Q: What does LDA give for antipolar orthorhombic (Pbca) ZrO2 with La on 6.25% of the cation sites, compensating vacancies on 1.56% of the O sites and uncompensated vacancies on 1.56% of the O sites (stress-free, one quasi-random Zr30La2O62 cell) (remark: not checked against measurements)?
A: The energy relative to the polar orthorhombic Pca2_1 phase is -9.0 meV per formula unit.

Task: estimate the r2SCAN+rVV10 result for antipolar orthorhombic (Pbca) Hf0.5Zr0.5O2 with Ca on 3.12% of the cation sites, compensating vacancies on 1.56% of the O sites and uncompensated vacancies on 1.56% of the O sites (stress-free, one quasi-random Zr16Hf15CaO62 cell) (remark: not checked against measurements).
Answer: energy relative to the polar orthorhombic Pca2_1 phase -13.0 meV per formula unit

Task: estimate the PBEsol result for aluminum-doped Hf<sub>0.5</sub>Zr<sub>0.5</sub>O<sub>2</sub>, antipolar orthorhombic phase (Pbca), 18.8% of cation sites doped, 4.69% of oxygen sites vacant as compensation (fully relaxed Hf<sub>13</sub>Zr<sub>13</sub>Al<sub>6</sub>O<sub>61</sub> supercell, one special quasi-random structure) (remark: not checked against measurements).
Answer: energy relative to the polar orthorhombic Pca2_1 phase -2.9 meV per formula unit

Q: What does HSE06 on r2SCAN+rVV10 geometries give for Lu-doped tetragonal (P42/nmc) Hf<sub>0.5</sub>Zr<sub>0.5</sub>O<sub>2</sub> with Lu on 12.5% of cation sites and compensating vacancies on 3.12% of O sites (fully relaxed Hf<sub>14</sub>Zr<sub>14</sub>Lu<sub>4</sub>O<sub>62</sub> supercell, one special quasi-random structure) (remark: the same calculation in r2SCAN+rVV10 missed its lab check)?
A: The energy relative to the polar orthorhombic Pca2_1 phase is -5.2 meV per formula unit.

Task: estimate the r2SCAN+rVV10 result for (Gd,Ti):Hf<sub>0.5</sub>Zr<sub>0.5</sub>O<sub>2</sub>, tetragonal P42/nmc, 12.5% Gd plus 6.25% Ti cation-site substitution with compensating vacancies on 3.12% of O sites (fully relaxed Hf<sub>13</sub>Zr<sub>13</sub>Gd<sub>4</sub>Ti<sub>2</sub>O<sub>62</sub> supercell, one special quasi-random structure) (remark: this method missed its lab check; the polar phase is strongly distorted; the tetragonal cell is distorted, and is tetragonal only on average).
Answer: energy relative to the polar orthorhombic Pca2_1 phase -20.9 meV per formula unit

Q: What does r2SCAN+rVV10 give for antipolar Pbca ZrO<sub>2</sub> doped with 6.25 cat.% Ge that successively fills adjacent cation planes perpendicular to the b axis of the polar phase (no external stress, supercell composition Zr<sub>30</sub>Ge<sub>2</sub>O<sub>64</sub>) (remark: not checked against measurements)?
A: The energy relative to the polar orthorhombic Pca2_1 phase is 11.0 meV per formula unit.

Q: What does r2SCAN+rVV10 give for tetragonal (P42/nmc) ZrO2 with Ga on 6.25% of the cation sites and Ta on 6.25% of the cation sites (stress-free, one quasi-random Zr28Ga2Ta2O64 cell) (remark: this method missed its lab check)?
A: The energy relative to the polar orthorhombic Pca2_1 phase is 1.0 meV per formula unit.

Task: estimate the r²SCAN result for P21/c monoclinic ZrO<sub>2</sub> with 3.12% Gd and 3.12% Ga cation-site substitution and 1.56% compensating O-site vacancies (fully relaxed Zr<sub>30</sub>GdGaO<sub>63</sub> supercell, one special quasi-random structure) (remark: not checked against measurements).
Answer: energy relative to the polar orthorhombic Pca2_1 phase -42.2 meV per formula unit

Task: estimate the r²SCAN result for Ge-doped tetragonal Hf<sub>0.25</sub>Zr<sub>0.75</sub>O<sub>2</sub> (P42/nmc) with 6.25% of the cation sites substituted (fully relaxed Zr<sub>23</sub>Hf<sub>7</sub>Ge<sub>2</sub>O<sub>64</sub> supercell, one special quasi-random structure) (remark: the same calculation in r2SCAN+rVV10 missed its lab check).
Answer: energy relative to the polar orthorhombic Pca2_1 phase -4.6 meV per formula unit

Q: What does LDA give for m-phase ZrO<sub>2</sub> (space group P21/c) with 12.5% Ce on the cation sublattice in a clustered, adjacent-site configuration (no external stress, supercell composition Zr<sub>28</sub>Ce<sub>4</sub>O<sub>64</sub>) (remark: not checked against measurements)?
A: The energy relative to the polar orthorhombic Pca2_1 phase is -10.7 meV per formula unit.

Task: estimate the r2SCAN+rVV10 result for tetragonal (P42/nmc) ZrO2 with Y on 6.25% of the cation sites, Ga on 6.25% of the cation sites and compensating vacancies on 3.12% of the O sites (stress-free, one quasi-random Zr28Y2Ga2O62 cell) (remark: this method missed its lab check).
Answer: energy relative to the polar orthorhombic Pca2_1 phase -31.3 meV per formula unit

Q: What does r²SCAN give for tetragonal (P42/nmc) Hf0.5Zr0.5O2 with La on 3.12% of the cation sites, Ga on 3.12% of the cation sites and compensating vacancies on 1.56% of the O sites (stress-free, one quasi-random Hf15Zr15LaGaO63 cell) (remark: the same calculation in r2SCAN+rVV10 missed its lab check)?
A: The energy relative to the polar orthorhombic Pca2_1 phase is 12.6 meV per formula unit.

Q: What does r²SCAN give for the non-polar Pbcn phase of HfO<sub>2</sub> with 3.12% of the cations replaced by C (fully relaxed Hf<sub>31</sub>CO<sub>64</sub> supercell, one special quasi-random structure) (remark: not checked against measurements)?
A: The energy relative to the polar orthorhombic Pca2_1 phase is 50.9 meV per formula unit.

Q: What does LDA give for tetragonal ZrO<sub>2</sub> (P42/nmc) with cation sites 6.25% occupied by Ge and O sites 3.12% vacant, uncompensated (fully relaxed Zr<sub>30</sub>Ge<sub>2</sub>O<sub>62</sub> supercell, one special quasi-random structure) (remark: the same calculation in r2SCAN+rVV10 missed its lab check)?
A: The energy relative to the polar orthorhombic Pca2_1 phase is -29.7 meV per formula unit.

Task: estimate the LDA result for antipolar orthorhombic (Pbca) Hf<sub>0.5</sub>Zr<sub>0.5</sub>O<sub>2</sub> with Ge on 6.25% of cation sites and uncompensated O vacancies on 3.12% of O sites (fully relaxed Hf<sub>15</sub>Zr<sub>15</sub>Ge<sub>2</sub>O<sub>62</sub> supercell, one special quasi-random structure) (remark: not checked against measurements).
Answer: energy relative to the polar orthorhombic Pca2_1 phase -10.2 meV per formula unit

Task: estimate the r2SCAN+rVV10 result for (Y,Ge):ZrO<sub>2</sub>, tetragonal P42/nmc, 6.25% Y plus 3.12% Ge cation-site substitution with compensating vacancies on 1.56% of O sites (fully relaxed Zr<sub>29</sub>Y<sub>2</sub>GeO<sub>63</sub> supercell, one special quasi-random structure) (remark: this method missed its lab check).
Answer: energy relative to the polar orthorhombic Pca2_1 phase -27.6 meV per formula unit

Task: estimate the PBEsol result for t-phase Hf<sub>0.5</sub>Zr<sub>0.5</sub>O<sub>2</sub> (P42/nmc) doped with 6.25% Sc (cation-site basis) and 3.12% F (anion-site basis) (fully relaxed Hf<sub>15</sub>Zr<sub>15</sub>Sc<sub>2</sub>O<sub>62</sub>F<sub>2</sub> supercell, one special quasi-random structure) (remark: the same calculation in r2SCAN+rVV10 missed its lab check).
Answer: energy relative to the polar orthorhombic Pca2_1 phase 53.3 meV per formula unit

Q: What does LDA give for tetragonal (P42/nmc) HfO2 with Al on 6.25% of the cation sites, Ti on 3.12% of the cation sites and compensating vacancies on 1.56% of the O sites (stress-free, one quasi-random Hf29Al2TiO63 cell) (remark: the same calculation in r2SCAN+rVV10 missed its lab check; the tetragonal cell is distorted, and is tetragonal only on average)?
A: The energy relative to the polar orthorhombic Pca2_1 phase is -2.9 meV per formula unit.

Task: estimate the r2SCAN+rVV10 result for m-phase HfO<sub>2</sub> (P21/c) with a titanium content of 25% of all cations (fully relaxed Hf<sub>24</sub>Ti<sub>8</sub>O<sub>64</sub> supercell, one special quasi-random structure) (remark: not checked against measurements).
Answer: energy relative to the polar orthorhombic Pca2_1 phase -65.0 meV per formula unit

Q: What does r2SCAN+rVV10 give for non-polar orthorhombic (Pbcn) Hf0.5Zr0.5O2 with Al on 12.5% of the cation sites and Ta on 12.5% of the cation sites (stress-free, one quasi-random Hf12Zr12Al4Ta4O64 cell) (remark: not checked against measurements)?
A: The energy relative to the polar orthorhombic Pca2_1 phase is 7.3 meV per formula unit.

Task: estimate the r2SCAN+rVV10 result for chromium-doped ZrO<sub>2</sub>, antipolar orthorhombic phase (Pbca), 6.25% of cation sites doped, 1.56% of oxygen sites vacant as compensation (fully relaxed Zr<sub>30</sub>Cr<sub>2</sub>O<sub>63</sub> supercell, one special quasi-random structure) (remark: not checked against measurements).
Answer: energy relative to the polar orthorhombic Pca2_1 phase -6.2 meV per formula unit

Task: estimate the r²SCAN result for non-polar orthorhombic (Pbcn) HfO2 with Dy on 6.25% of the cation sites and compensating vacancies on 1.56% of the O sites (stress-free, one quasi-random Hf30Dy2O63 cell) (remark: not checked against measurements).
Answer: energy relative to the polar orthorhombic Pca2_1 phase 49.0 meV per formula unit

Q: What does r²SCAN give for orthorhombic HfO<sub>2</sub> (Pbcn, nonpolar) with cation substitution levels of 12.5% Al and 6.25% Ti and a compensating O-site vacancy fraction of 3.12% (fully relaxed Hf<sub>26</sub>Al<sub>4</sub>Ti<sub>2</sub>O<sub>62</sub> supercell, one special quasi-random structure) (remark: not checked against measurements; the polar phase is strongly distorted)?
A: The energy relative to the polar orthorhombic Pca2_1 phase is -17.2 meV per formula unit.

Task: estimate the HSE06 on r2SCAN+rVV10 geometries result for Cd-doped tetragonal (P42/nmc) Hf<sub>0.5</sub>Zr<sub>0.5</sub>O<sub>2</sub> with Cd on 3.12% of cation sites and compensating vacancies on 1.56% of O sites (fully relaxed Zr<sub>16</sub>Hf<sub>15</sub>CdO<sub>63</sub> supercell, one special quasi-random structure) (remark: the same calculation in r2SCAN+rVV10 missed its lab check).
Answer: energy relative to the polar orthorhombic Pca2_1 phase 40.2 meV per formula unit